First-principles data

PET-OMAD-S (machine-learned potential) gives the (11-20) cadmium cyanamide surface [No. 166] (8.8 Å thick layer) a surface energy γ of 0.5 J m-2. GGA-PBEsol gives Sr2Pt2GaAl [No. 72] a bulk modulus B_0 of 61 GPa. r²SCAN predicts that Be2Sn2P3As [No. 5] has a lattice parameter a of 12.23 Å, a length of lattice vector b of 5.463 Å and a c of 5.464 Å. vdW-DF2 predicts that the Ga_{Al} defect (next to 2 Co and 6 Fe) in FeCoAl2 [No. 51] (1 of 16 replaced) has an average DOS within approximately ±0.4 eV of the Fermi level of 0.711 states/eV per atom and an electron spin polarization in an energy window around E_F of -26.84 %. LAK gives LiTiPtGa [No. 129] an average DOS within approximately ±0.4 eV of the Fermi level of 0.399 states/eV per atom. rev-vdW-DF2 predicts that the (101) HfTa4Nb5 surface [No. 123] (12.9 Å thick layer) (remark: doubtful: it includes the strain energy of another functional's geometry) has a surface energy γ of 2.5 J m-2. HSE gives the H_{O} defect (next to 1 Ti) in Ba3ZrTi2O9 [No. 38] (1 of 18 replaced) (remark: doubtful) a total magnetic moment per cell of 0.500 μB and a maximum site-projected spin moment of 0.125 μB. HISS gives a two-dimensional crystal of scandium iodide [No. 148] (2-layer-thick film) a calculated bandgap of 3.7 eV. TASK predicts that the (100) Mo2Rh2Pt5 surface [No. 12] (8.2 Å thick layer) (remark: doubtful: the k-mesh, or the interpolation on it, may be too coarse) has an average DOS within approximately ±0.2 eV of the Fermi level of 0.808 states/eV per atom. v2-sregTM predicts that a (010)-oriented film of YPt2In (thickness ≈ 9 Å, indices referred to the ordered cell, Cd substituted for the outermost In) has a work function of 4.2 eV. HSEsol predicts that the V_{O}^{0} defect (site 4 of 6) in Sc3ZrO6 [No. 11] (periodic cell with 40 atoms) (remark: doubtful: the k-points may have missed a band edge, or a crossing of bands) has an average DOS within approximately ±0.4 eV of the Fermi level of 0.048 states/eV per atom. EAM (force field) predicts that AuAl8 [No. 139] has a V/N of 17 Å3/atom.